{"formula": "LiAgCrF6", "sg": "#5", "xc": "r²SCAN+U", "mass density [g/cm3]": 4.37, "DOS(EF) [per eV per atom]": 0.065}
{"formula": "Ni19O20", "sg": "#164", "xc": "r²SCAN+U", "mass density [g/cm3]": 6.44, "decomposition energy (negative if stable) [meV per atom]": 62, "DOS(EF) [per eV per atom]": 0.03}
{"formula": "Li8Ag3O8", "sg": "Pmm2", "xc": "DFT (PBE)", "mass density [g/cm3]": 3.93, "decomposition energy (negative if stable) [meV per atom]": 156, "cohesive energy Ec [eV per atom]": 3.54, "DOS(EF) [per eV per atom]": 0.21}
{"formula": "EuTa2O6", "sg": "#12", "xc": "DFT (PBE)", "mass density [g/cm3]": 7.58, "decomposition energy (negative if stable) [meV per atom]": 26, "cohesive energy Ec [eV per atom]": 7.07, "DOS(EF) [per eV per atom]": 0.22}
{"formula": "BaMo3O3N2", "sg": "#115", "xc": "DFT (r2SCAN)", "mass density [g/cm3]": 7.42, "cohesive energy Ec [eV per atom]": 5.77, "DOS(EF) [per eV per atom]": 0.29}
{"formula": "half-Heusler LiAlSi", "xc": "DFT (r2SCAN)", "mass density [g/cm3]": 1.99, "decomposition energy (negative if stable) [meV per atom]": -115, "cohesive energy Ec [eV per atom]": 3.53}
{"formula": "LaNbSiH", "sg": "#129", "xc": "DFT (r2SCAN)", "mass density [g/cm3]": 5.92, "decomposition energy (negative if stable) [meV per atom]": 30, "cohesive energy Ec [eV per atom]": 5.06, "DOS(EF) [per eV per atom]": 0.26}
{"formula": "Cs3CoO3I", "sg": "#4", "xc": "r²SCAN+U+rVV10", "mass density [g/cm3]": 3.98}
{"formula": "rhombohedral bismuth(III) telluride", "xc": "r²SCAN+D4", "mass density [g/cm3]": 7.50, "lab value": "density 7.7 g/cm³ (300 K)"}
{"formula": "magnesium perchlorate", "sg": "#147", "xc": "DFT (r2SCAN)", "mass density [g/cm3]": 2.50, "decomposition energy (negative if stable) [meV per atom]": 81, "cohesive energy Ec [eV per atom]": 2.99, "lab value": "Mg(ClO4)2 (P21/c): density 2.6 g/cm³ (anhydrous)"}
{"formula": "HSF", "sg": "#81", "xc": "r²SCAN+D4", "mass density [g/cm3]": 2.18}
{"formula": "manganese monoboride", "sg": "#62", "xc": "DFT (PBE)", "mass density [g/cm3]": 6.56, "decomposition energy (negative if stable) [meV per atom]": 6, "cohesive energy Ec [eV per atom]": 5.56, "DOS(EF) [per eV per atom]": 0.57, "lab value": "MnB (orthorhombic, Pnma): density 6.45 g/cm³"}
{"formula": "TlLu2AsSe2", "sg": "P-3m1", "xc": "DFT (r2SCAN)", "mass density [g/cm3]": 8.27, "decomposition energy (negative if stable) [meV per atom]": 4, "cohesive energy Ec [eV per atom]": 4.69}
{"formula": "CrICl2", "sg": "#12", "xc": "r²SCAN+U", "mass density [g/cm3]": 3.69, "decomposition energy (negative if stable) [meV per atom]": 8}
{"formula": "W3Mo2Re2C7", "sg": "#5", "xc": "DFT (PBE)", "mass density [g/cm3]": 13.77, "decomposition energy (negative if stable) [meV per atom]": 18, "cohesive energy Ec [eV per atom]": 7.84, "DOS(EF) [per eV per atom]": 0.19}
{"formula": "NbSeSCl2", "sg": "#12", "xc": "r²SCAN+rVV10", "mass density [g/cm3]": 4.04, "decomposition energy (negative if stable) [meV per atom]": 1, "cohesive energy Ec [eV per atom]": 4.26}
{"formula": "beryllium chromate", "sg": "#9", "xc": "r²SCAN+U", "mass density [g/cm3]": 2.28, "decomposition energy (negative if stable) [meV per atom]": 16}
{"formula": "LiPd2Tl", "sg": "#139", "xc": "DFT (r2SCAN)", "mass density [g/cm3]": 10.91, "cohesive energy Ec [eV per atom]": 3.38, "DOS(EF) [per eV per atom]": 0.23}
{"formula": "Na3BiZnS4", "sg": "#160", "xc": "DFT (r2SCAN)", "mass density [g/cm3]": 3.96, "decomposition energy (negative if stable) [meV per atom]": 80, "cohesive energy Ec [eV per atom]": 3.06}
{"formula": "ruthenium ditelluride", "sg": "#164", "xc": "r²SCAN+rVV10", "mass density [g/cm3]": 8.25, "decomposition energy (negative if stable) [meV per atom]": 284, "cohesive energy Ec [eV per atom]": 4.03, "DOS(EF) [per eV per atom]": 0.77, "lab value": "RuTe2 (pyrite, Pa-3): density 9.066 g/cm³"}
{"formula": "AlSe6Br3", "sg": "#2", "xc": "r²SCAN+D4", "mass density [g/cm3]": 3.74, "decomposition energy (negative if stable) [meV per atom]": 22}
{"formula": "ThPt2", "sg": "#139", "xc": "r²SCAN+rVV10", "mass density [g/cm3]": 16.57, "cohesive energy Ec [eV per atom]": 7.50, "DOS(EF) [per eV per atom]": 0.293}
{"formula": "LiCuFe2O4", "sg": "#6", "xc": "r²SCAN+U", "mass density [g/cm3]": 4.51, "decomposition energy (negative if stable) [meV per atom]": 82}
{"formula": "Na3Sm2Ru3O12", "sg": "P-1", "xc": "hybrid DFT (HSE06)", "mass density [g/cm3]": 6.11, "decomposition energy (negative if stable) [meV per atom]": 105}